First-principles data

PBEsol gives Ge1 Si2 Ta1 W2 (Amm2) a mean density of states in a window of roughly ±0.2 eV centred on E<sub>F</sub> of 0.552 states/eV per atom.